[DFT-HSE06] BaYO(BO₃) (Pnma, No. 62): calculated bandgap energy = 5.50 eV
[OFR2] Mn₃Ni (Pm3̄m, No. 221): calculated bandgap energy = 0.00 eV
[r²SCAN+U] CaMoO3 (Pnma): calculated bandgap energy = 1.26 eV
[DFT-r2SCAN] BaVAg6 (P21/m): calculated bandgap energy = 0.00 eV
[DFT-r2SCAN] BaZnSb₂O₅ (P4mm, No. 99): calculated bandgap energy = 0.85 eV
[r²SCAN+U] Cu₂Co₃O₅ (Pc, No. 7): calculated bandgap energy = 1.47 eV
[DFT-r2SCAN] Ca₃La₂N₄ (C2/c, No. 15): calculated bandgap energy = 0.15 eV
[DFT-r2SCAN] AuRuO₂ (C2/m, No. 12): calculated bandgap energy = 0.00 eV